Simulation summary

Within DFT-r2SCAN, recoil-free γ-ray resonance absorption by gold-197 in Y2AuGa (space group Amm2) is found to have a QS(Au) of 2.93 mm/s, a principal EFG component Vzz at the Au site of 27.3 ×10²¹ V/m² and a (Vxx − Vyy)/Vzz at the Au site of 0.26.

SrMnAsF (space group P4/nmm) was studied in DFT-r2SCAN, where its Néel temperature equals 228 K, its mean-field estimate of the ordering temperature equals 1040 K, its magnon bandwidth W equals 122 meV and its maximum spin-wave velocity equals 31 km s⁻¹.

Within r²SCAN + spin-orbit coupling, CaNiRh2B (space group P4/mmm) is found to have a MCA constant of 0.020 MJ/m³ and a magnetocrystalline anisotropy (MCA) of 0.0086 meV per magnetic atom.

Within HSE06 + spin-orbit coupling, Sr2Sb2O2Te3 (space group C2/m) is found to have a Seebeck coefficient α without doping (second most conductive axis, T = 900 K) of 46 μV K⁻¹.

RhPdPt4 (space group Fddd) was studied in r²SCAN + spin-orbit coupling, where its MCA constant equals 0.39 MJ/m³ and its magnetocrystalline anisotropy (MCA) equals 0.22 meV per magnetic atom.

Within r²SCAN with HSE06 band edges, a Mn_In center in corundum-type In2S3 (in the growth environment that most promotes this defect) is found to have a charge-state +4 formation energy (EF at the VB maximum) of 0.56 eV, a charge-state +3 formation energy (EF at the VB maximum) of 0.31 eV, a charge-state +2 formation energy (EF at the VB maximum) of 0.26 eV, a charge-state +1 formation energy (EF at the VB maximum) of 0.04 eV and a charge-state 0 formation energy (EF at the VB maximum) of 0.91 eV.

Holes in full-Heusler Fe2NbAl (space group Fm-3m) was studied in HSE06 + spin-orbit coupling, where its maximum PF/τ at 300 K with a Seebeck coefficient of at least 100 μV/K in magnitude equals 8.1 ×10¹⁰ W/(m K² s) and its maximum PF/τ at 600 K with a Seebeck coefficient of at least 100 μV/K in magnitude equals 33 ×10¹⁰ W/(m K² s).

Within DFT-r2SCAN, Nb2FeAu (space group P4/mmm) is found to have a (Vxx − Vyy)/Vzz at the Nb site of 0.23.

Ni2Si(100) [Pnma] on BiS2(10-1) [C2/m] was studied in r²SCAN+rVV10 with HSE06 band edges (remark: this method failed a lab check: a barrier's change between two metals on one substrate), where its electron barrier height equals 0.38 eV.

Within r²SCAN+rVV10, Sr4PSe2 (space group Cmcm) is found to have a convex hull distance ΔE_hull of 94 meV atom⁻¹, a cohesive energy (E_coh) of 4.12 eV per atom and a D_calc of 3.96 g/cc.

Gd on Ba's site in Ba2MgGa2P4 (space group C2/m) (in the growth that favours it most) was studied in r²SCAN with HSE06 band edges, where its charge-state +1 formation energy (EF at the VB maximum) equals 0.77 eV and its charge-state 0 formation energy (EF at the VB maximum) equals 1.67 eV.

MgTi2CrIr2Al2 (space group P-4m2) was studied in r²SCAN + spin-orbit coupling, where its MCA constant equals 0.58 MJ/m³ and its magnetocrystalline anisotropy (MCA) equals 0.42 meV per magnetic atom.

Nb6PdAu (space group Cmmm) was studied in DFT-r2SCAN, where its absolute value of the nuclear quadrupole coupling constant of gold equals 70.2 MHz and its maximum gold nuclear quadrupole resonance (NQR) frequency equals 36.4 MHz.

CrNiB3 (space group Cmcm) was studied in r²SCAN + spin-orbit coupling, where its Cr orbital magnetic moment (spin quantization axis along b) equals -0.018 μ_B, its Ni orbital magnetic moment (spin quantization axis along b) equals 0.003 μ_B and its orbital moment μL of Cr for spins parallel to the a axis equals -0.013 μ_B.

Within r²SCAN + spin-orbit coupling, V2CoNi5 (space group Pbam) is found to have an orbital moment μL of Co for spins parallel to the a axis of 0.046 μ_B and a Co orbital magnetic moment (spin quantization axis along b) of 0.047 μ_B.

A Ni_Sn center in O0.6667Sn0.3333 glass (arithmetic mean over sites) was studied in DFT-HSE06 (remark: this method missed its lab check; a learned potential made the glass; only 1 of 6 sites gave a value), where its ε_vert(0→-1) − E_VBM equals 2.60 eV and its vertical charge transition level below the CBM, charge 0 to -1 equals -0.18 eV.

A neutral V_Zn center in Sr9Cu2Zn4O14 (space group C2/m) (Wyckoff position 4i (0.39, 0, 0.8), Zn-rich limit) was studied in DFT-r2SCAN (remark: ends as Cu on Zn's site, 4.7 Å from a vacancy of Cu), where its change in total magnetic moment equals 0.0 μ_B.

Within HSE06 + spin-orbit coupling, hole transport in hexagonal-diamond Ge (space group P6_3/mmc) is found to have a Seebeck coefficient (1e+18 cm⁻³ doping, 900 K) of -145 μV K⁻¹, a Seebeck coefficient (1e+19 cm⁻³ doping, 900 K) of 181 μV K⁻¹ and a Seebeck coefficient (1e+20 cm⁻³ doping, 900 K) of 165 μV K⁻¹.

VCrP2 (space group Pmc2_1) was studied in r²SCAN + spin-orbit coupling, where its orbital contribution to the Cr magnetic moment with spins oriented along the c axis equals -0.010 μ_B and its orbital moment μL of Cr for spins parallel to the a axis equals -0.010 μ_B.

Ti vacancy in In2Ti2O7 (space group C2/m) was studied in r²SCAN with HSE06 band edges (remark: further charges may be stable), where its (4+/3+) transition level above the valence band equals 1.03 eV and its (4+/3+) transition level below the conduction band equals 3.84 eV.

Ti6Mn5Co (space group Immm) was studied in DFT-r2SCAN, where its average spin moment per Co atom including induced moments equals 0.86 μ_B.

PrZn3P3 (space group P6_3/mmc) was studied in DFT-HSE06, where its intrinsic S at T = 300 K (DOS scattering model) equals 268 μV K⁻¹, its intrinsic S at T = 600 K (DOS scattering model) equals 164 μV K⁻¹ and its intrinsic S at T = 900 K (DOS scattering model) equals 96 μV K⁻¹.

Within DFT-r2SCAN, Cu2HgSiTe2S2 (space group C2) is found to have a principal EFG component Vzz at the Hg site of 13.1 ×10²¹ V/m² and a (Vxx − Vyy)/Vzz at the Hg site of 0.50.

Hf2Fe3Co (space group R-3m) was studied in r²SCAN + spin-orbit coupling, where its orbital contribution to the Hf magnetic moment with spins oriented along the c axis equals -0.036 μ_B, its orbital contribution to the Fe magnetic moment with spins oriented along the c axis equals 0.050 μ_B and its orbital moment μL of Hf for spins parallel to the a axis equals -0.039 μ_B.

A v_V center in Ba2VN3 (space group Cmce) was studied in r²SCAN with HSE06 band edges (remark: further charges may be stable), where its (1+/1-) transition level above the valence band equals 1.57 eV, its (1+/1-) transition level below the conduction band equals 0.83 eV, its (1-/2-) double acceptor level above the valence band equals 2.08 eV and its (1-/2-) double acceptor level below the conduction band equals 0.32 eV.

Mobile electrons in HfGeTe (space group P4/nmm) was studied in r²SCAN + spin-orbit coupling (remark: The undoped crystal's own electrons and holes change the coefficient by 10 μV/K or more up to 10²¹ per cm³ at 300 K, up to 10²¹ at 600 K and up to 10²¹ at 900 K, and the second set's often at heavier doping and lower temperature too. Those values, of which some even have their sign reversed, hang on the overlap, and on giving electrons and holes the same relaxation time. r2SCAN can close a real gap. HSE06 gives these bands no gap), where its Seebeck coefficient (1e+18 cm⁻³ doping, 300 K) equals -3 μV K⁻¹ and its Seebeck coefficient (1e+19 cm⁻³ doping, 300 K) equals -3 μV K⁻¹.

RbNa2CrF8 (space group P-1) was studied in r²SCAN+U, where its electron mass 6° off the a-axis equals 44 m_0.

MgZn2Te3 (space group Cc) was studied in r²SCAN+rVV10 and r²SCAN, where its polaron effective mass mp* (holes) equals 0.66 m_0.

The 193Ir Mössbauer spectrum of Mn2NiIr (space group I-4m2) was studied in DFT-r2SCAN, where its QS(Ir) equals -0.80 mm/s, its principal EFG component Vzz at the Ir site equals -5.03 ×10²¹ V/m² and its (Vxx − Vyy)/Vzz at the Ir site equals 0.43.

Within r²SCAN + spin-orbit coupling, LiTaO2 (space group P6_3/mmc) is found to have a Sa (undoped, 900 K) of 517 μV K⁻¹.

Within r²SCAN+rVV10, NiB(110) [Cmcm] grown on SrTiN2(001) [P4/nmm] (remark: this method failed a lab check: work of separation) is found to have a separation work of 1.95 J/m^2.

Within DFT-HSE06, a Mg_Si center in zinc-blende GeSi (space group F-43m) (remark: further charges may be stable) is found to have a (1-/2-) double acceptor level above the valence band of 0.70 eV and a (1-/2-) double acceptor level below the conduction band of 0.40 eV.